Computed values

ZnO (zinc(II) oxide), N-for-O substitution (NO), M_tot = 1 μ_B at q = 0, M_tot = 0 μ_B at q = -1 | HISS (remark: this level is far from its measurements; such values missed their lab check) | vertical photoluminescence energy for electron capture at charge 0: 0.47 eV | vertical optical ionization energy, electron to the conduction band, initial charge state -1: 2.31 eV | vertical transition energy for radiative hole capture, initial charge state -1: 1.15 eV | vertical optical transition energy for hole ionization at q = 0: 2.99 eV